DFT results

We ran r2SCAN on MgLaY (I4mm) and found that its density of states within about 0.4 eV of the Fermi energy is 1.151 states/eV per atom, its frequency of the highest optical mode at Γ in the computed cell is 220.1 1/cm and its formation energy referenced to the P4/mmm phases of MgLa2 and MgY2 is 1.402 meV atom⁻¹.
We ran r2SCAN on Eu10MgCd (I4/mmm) (remark: without LO-TO splitting) and found that its highest optical phonon frequency at Γ is 179 1/cm.
When YZrPd2 (Amm2) is calculated with PET-MAD-S 1.6 (machine-learned potential), the lowest ω_opt(Γ) (< 0 if imaginary) is 94.57 1/cm.
We ran PET-OMAD-S (machine-learned potential) on Ge9Si5 (R3m) and found that its volume is 22 Å³ per atom.
When Ta2SiGe (P2/m) is calculated with r2SCAN, the formation energy per atom is -0.1 eV/atom.
We ran PBEsol on Ti3Mo (Immm) and found that its formation energy per atom is -0.1 eV/atom.
We ran PET-OMat-S (machine-learned potential) on Cs2SrFeO6 (Fm-3m) (remark: not the ground state) and found that its K_0 is 59 GPa.
We ran HSE06 on NaS (P-1) (on the lattice of NaSe) and found that its computed band-gap energy is 2.8 eV.